Computed values

At the r2SCAN+rVV10 level, a T-phase (P4mm) KNbO₃ (001) layer between two grounded V (001) contacts (16 cation planes thick, ending in NbO2 below and KO above, bcc V strained to fit the film, abrupt single-domain model, polarized away from the top interface, at the interface that the polarization points toward) (remark: not checked against measurements; the electrode is strained by up to 5.8%) shows a distance along the interface normal from the film's last cations to the 1st electrode layer of 1.92 Å, an intralayer buckling of the electrode's 1st layer of 0.00 Å, an area-normalized Bader charge of the adjacent half-electrode of 4.05 e/nm², an average net charge on the film's outermost oxygen atoms from Bader analysis of -1.26 e and a furthest extent of the film's oxygen beyond its last cation layer towards the electrode of -0.04 Å.

According to r2SCAN+rVV10, a shorted capacitor of polar (Pca21) Hf0.5Zr0.5O2 (001) between Ta-ended TaN(111) electrodes (8 cation planes thick, ordered alloy, rock-salt TaN strained to fit the film, abrupt single-domain model, polarization counted from cubic fluorite, with 1/2 O removed and 1/2 F added for each outermost cation at its top interface, polarized away from the top interface, at the interface that the polarization points away from) (remark: not checked against measurements) has a distance along the interface normal from the film's last cations to the 1st electrode layer of 2.92 Å, an intralayer buckling of the electrode's 1st layer of 0.69 Å, an area-normalized Bader charge of the adjacent half-electrode of 2.76 e/nm², an average net charge on the film's outermost fluorine atoms from Bader analysis of -0.80 e, an average net charge on the film's outermost oxygen atoms from Bader analysis of -1.36 e and a furthest extent of the film's fluorine beyond its last cation layer towards the electrode of 1.72 Å.

According to r2SCAN+rVV10, a shorted capacitor of wurtzite ZnO (0001) between C-ended TiC(111) electrodes (8 cation planes thick, rock-salt TiC strained to fit the film, abrupt single-domain model, at the interface that the polarization points toward) (remark: not checked against measurements; the electrode is strained by up to 5.7%; an electrode reconstructed) has a distance along the interface normal from the film's last cations to the 1st electrode layer of 2.03 Å, an intralayer buckling of the electrode's 1st layer of 0.00 Å, an area-normalized Bader charge of the adjacent half-electrode of -1.95 e/nm², an average net charge on the film's outermost oxygen atoms from Bader analysis of -1.27 e and a furthest extent of the film's oxygen beyond its last cation layer towards the electrode of -0.67 Å.

According to r2SCAN+rVV10, a short-circuited capacitor of (100)-oriented tetragonal ZrO₂ (space group P42/nmc) with (110)-oriented platinum electrodes (8 cation planes thick, clamped to the polar phase's lattice, pseudocubic indices, fourfold axis in the plane along the polar phase's long axis, fcc Pt strained to fit the film, abrupt single-domain model, at the narrower of its two interfaces) (remark: not checked against measurements; the electrode is strained by up to 5.3%; an electrode reconstructed) has a distance along the interface normal from the film's last cations to the 1st electrode layer of 2.61 Å, an intralayer buckling of the electrode's 1st layer of 0.79 Å, an area-normalized Bader charge of the adjacent half-electrode of -0.53 e/nm², an average net charge on the film's outermost oxygen atoms from Bader analysis of -1.15 e and a furthest extent of the film's oxygen beyond its last cation layer towards the electrode of 1.14 Å.